Computed values

compound & symmetry & functional & atomic volume [Å^3/atom] \\
\hline
Cd2Zn2S3Se & R3m & GGA-PBEsol & 23 \\